DFT results

* tetragonal ZnY2Sc (#123): HSE06 calculated band gap 0.0 eV
* monoclinic CsCdAs (#12), fixed CsZnAs cell: r2SCAN mean distance to the nearest neighbour 2.889 Å, mean distance from the Cd site to its 5 nearest neighbours 2.724 Å
* 2H-WS2 (#194): MN12-SX calculated band gap 1.6 eV [observed: band gap = 1.35 eV (2H, bulk)]
* orthorhombic PbZn3SSe3 (#25): SCAN0 calculated smallest direct gap 2.946 eV
* orthorhombic Mg3HgS3Te (#25): PET-MAD-S 1.6 (machine-learned potential) shear modulus (Hill average) 18.93 GPa, Young's modulus (Hill average) 50.64 GPa, Poisson's ratio (Hill average) 0.338, longitudinal speed of sound in a polycrystal 4.393 km/s, transverse speed of sound in a polycrystal 2.174 km/s, elastic Debye temperature 245.9 K
* tetragonal MgGa2S4 (#111): HSE06 calculated smallest direct gap 3.246 eV
* SrIr2O6 (P-31m), +5.4% shear strain between [11-20] and [1-100]: SevenNet-0 (machine-learned potential) energy relative to the unstrained cell 2.929 meV/atom, shear stress 1.225 GPa
* CaMg5Se6 (C2/m), +0.5% biaxial strain in the (100) plane: r2SCAN volume 22 Å³ per atom